Computed values

Crystal & Space group & System & Functional & Remark & Computed VBM–CBM gap [eV] \\
\hline
Sr$_2$AlTaO$_6$ & I4/m, No. 87 & on the lattice of Sr2AlBiO6 & SCAN0 & doubtful & 6.2 \\
Sc2In2O & R-3m & - & optPBE-vdW & - & 0.0 \\